Simulation summary

With transition-state theory on r²SCAN+rVV10 (no better than guessing on published processes), we obtain for the initial uptake of Si2Cl6 with no inhibitor on Si(100)-(2×1), with one H on each dimer atom versus amorphous SiO2 with 4.1 OH per nm² (precursor at 10 Pa) (remark: this method missed its lab check on sticking probabilities; first steps on ideal surfaces, not a film's selectivity; one patch of a glass that a learned potential made; the limits are for a further step that takes 1 s or no time; the slab has a lower form; this approach missed its lab check on selectivity; uptake on SiO2 may be too low) a log10(uptake rate on H-terminated Si / uptake rate on SiO2) at 250 °C (lower bound) of -12.1, a log10(uptake rate on H-terminated Si / uptake rate on SiO2) at 400 °C (lower bound) of -9.1, a log10(uptake rate on H-terminated Si / uptake rate on SiO2) at 550 °C (lower bound) of -7.3, a log10 uptake rate ratio (H-terminated Si/SiO2, 250 °C, upper bound) of -8.9, a log10 uptake rate ratio (H-terminated Si/SiO2, 400 °C, upper bound) of -6.7 and a log10 uptake rate ratio (H-terminated Si/SiO2, 550 °C, upper bound) of -5.3.